Calculated properties

crystal & symmetry & system & theory & remark & harmonic average of the effective mass of holes over crystal directions [m0] \\
\hline
monoclinic CH$_7$N$_7$O$_4$ & Pc & (001)-plane biaxial strain: -2% & r2SCAN+D3(BJ) & doubtful & 4.158 \\
InAl3P3Sb & Pmm2 & +2% uniaxial strain along [001] & r2SCAN meta-GGA & doubtful & 0.388 \\